First-principles data

Compound, Space group, Theory, Enthalpy of formation [eV/atom]
Ba2NbSnO6, "P4/mmm, No. 123", DFT (PBEsol), -2.63